First-principles data

TiSTe, neutral Ti-on-Te antisite in a sheet, under +1% of biaxial strain in its plane, 36-atom cell, from the pure elements by PBE -> energy of formation 2.58 eV